Simulation summary

Q: What does r2SCAN ΔSCF on r2SCAN+rVV10 geometries give for an F atom (bonded to 2 Hf of the surface) of reacted MoF6 (split into F5Mo (on O) and F (on Hf)) on aminated monoclinic HfO2(001) slab with 3.8 NH2 and 3.8 OH per nm², both in bridge sites (surface coverage 0.95 nm⁻²) (remark: its lab check passed, but had no case like this; the surface is metastable, as it has a lower form; other products may be lower)?
A: The core-level F 1s binding energy (from the vacuum level of the adsorbate-free surface, calibrated to one measured line) is 689.51 eV.

Q: What does HSE06 ΔSCF on r2SCAN+rVV10 geometries give for an F atom (in C5H2F6O2; bonded to C; one of 6 alike) of reacted hexafluoroacetylacetone (enol) (inserted into a surface Ge-Si bond) on (100) surface of Si0.5Ge0.5 with each dimer capped by OH at silicon and H at germanium, the groups alternating sides along the row (surface coverage 0.82 nm⁻²) (remark: its lab check passed, but had no case like this; one random arrangement of the alloy; other products may be lower)?
A: The core-level F 1s binding energy (from the vacuum level of the adsorbate-free surface, calibrated to one measured line) is 692.41 eV.

Task: estimate the PBEsol ΔSCF on r2SCAN+rVV10 geometries result for an F atom (in ClF2; bonded to Cl, and to Zn of the surface) of reacted ClF3 (split into ClF2 (on O and Zn) and F (on Zn)) on hydroxylated wurtzite ZnO(0001), with 5.6 bridging OH per nm² (coverage 0.92 per nm²) (remark: its lab check passed, but had no case like this; the slab has an unscreened polarization field; the slab's own field lowers the top's lines by roughly 0.2 eV against the substrate's; other products may be lower; less sure, as electrons probably drifted into a level that the hole pulls down).
Answer: core-level F 1s binding energy (from the vacuum level of the adsorbate-free surface, calibrated to one measured line) 687.54 eV

Q: What does PBEsol ΔSCF on r2SCAN+rVV10 geometries give for a surface F atom (bonded to Al; accepting an H bond from Br; 0.1 Å below the adsorbate-free surface's top heavy atom) beside intact adsorbed HBr on AlN(0001), with three F for every four top Al atoms (coverage 1.00 per nm²) (remark: its lab check passed, but had no case like this; the slab has an unscreened polarization field; the slab's own field lowers the top's lines by roughly 0.55 eV against the substrate's; at best metastable, as a reacted form is lower; a bond of the surface opens)?
A: The core-level F 1s binding energy (from the vacuum level of the adsorbate-free surface, calibrated to one measured line) is 691.35 eV.

Q: What does HSE06 ΔSCF on r2SCAN+rVV10 geometries give for an F atom (bonded to H, and to Zr of the surface; donating an H bond to O) of intact adsorbed HF on hydroxylated m-ZrO2(-111) at a bridging OH coverage of 4.5 nm⁻² (surface coverage 0.75 nm⁻²) (remark: its lab check passed, but had no case like this; at best metastable, as a reacted form is lower)?
A: The core-level F 1s binding energy (from the vacuum level of the adsorbate-free surface, calibrated to one measured line) is 690.19 eV.

Q: What does PBEsol ΔSCF on r2SCAN+rVV10 geometries give for an F atom (in F5Mo; bonded to Mo; accepting an H bond from O; one of 4 alike) of reacted MoF6 (split into F5MoO (with O from the slab, on In) and F (on In)) on In2O3(111) (bixbyite, hydroxylated, bridging OH: 3.4 nm⁻²) (surface coverage 0.56 nm⁻²) (remark: its lab check passed, but had no case like this; other products may be lower; less sure, as electrons probably drifted into a level that the hole pulls down)?
A: The core-level F 1s binding energy (from the vacuum level of the adsorbate-free surface, calibrated to one measured line) is 689.91 eV.